Calculated properties

SOGGA run on Rh₄CuZnGa₂ (I4mm) (remark: doubtful: it includes the strain energy of another functional's geometry) finished: formation energy = -0.5 eV per atom
GGA-PBEsol run on MgHf₃N₄ (Pm-3m) finished: formation energy = -1.8 eV per atom
MACE-MPA-0 (machine-learned potential) run on Cd₅BeS₅Te (P3m1) finished: formation energy = -0.6 eV per atom
MACE-MPA-0 (machine-learned potential) run on Ti₃Co₃Al₂ (R32) finished: formation energy = -0.4 eV per atom
r²SCAN run on Ga₄S₄SeTe (C2/m) (remark: doubtful: it includes the strain energy of another functional's geometry) finished: formation energy = -0.1 eV per atom
SOGGA run on Cu₂HgSnSe₂Te₂ (P1), P1 order with 50% unlike pairs (remark: doubtful: it includes the strain energy of another functional's geometry) finished: formation energy = -0.1 eV per atom
PET-OMat-S (machine-learned potential) run on Mg₄RhPd₂Ag (R-3m) finished: formation energy = -0.5 eV per atom
SevenNet-0 (machine-learned potential) run on CuLi₂InF₆ (R3) finished: formation energy = -2.3 eV per atom
DFT-LDA run on CsClF (I4/mmm) (remark: doubtful: it includes the strain energy of another functional's geometry) finished: formation energy = -2.1 eV per atom
rev-vdW-DF2 run on Re2Se3Te (P3m1) finished: formation energy = 0.0 eV per atom
DFT-LDA run on Y₂TiPd₆ (P6/mmm) (remark: doubtful: it includes the strain energy of another functional's geometry) finished: formation energy = -0.5 eV per atom
vdW-DF2 run on RuCu3Al4 (Cmmm) (remark: doubtful: it includes the strain energy of another functional's geometry) finished: formation energy = -0.3 eV per atom